Calculated properties

Crystal, System, Theory, Remark, ³¹P HFC Axx (principal value of smallest magnitude) [MHz], Intermediate-magnitude principal value of the ³¹P hyperfine tensor [MHz], Strongest principal phosphorus-31 hyperfine coupling [MHz]
gallium monophosphide, "defect pair of P-site O and a vacancy on the Ga sublattice, charge -1, spin 1/2, about C1 symmetry, nucleus: P with 4 Ga at 2.36 to 2.41 Å, 3.97 Å from the atom with the most spin", HSE, the isotropic part lacks core polarization, 20.1, 21.1, 68.3
indium monophosphide, "H interstitial, charge 0, spin 1/2, about C3v symmetry, nucleus: P with 1 H at 1.46 Å and 3 In at 2.57 Å, 3.02 Å from the atom with the most spin", HSE, this charge is never the stable one; the isotropic part lacks core polarization, 253, 301, 301